Calculated properties

## Si-doped monoclinic ZrO₂ (P21/c) with 6.25% of cation sites substituted, film constrained in plane to the (001) net of the polar phase, biaxially strained by +1%, own lowest-energy orientation, alloy modeled by one Zr₃₀Si₂O₆₄ SQS
r²SCAN+rVV10 results
mean Bader charge of Si: 3.29 e
mean Bader charge of Zr: 2.69 e
mean Bader charge of O: -1.36 e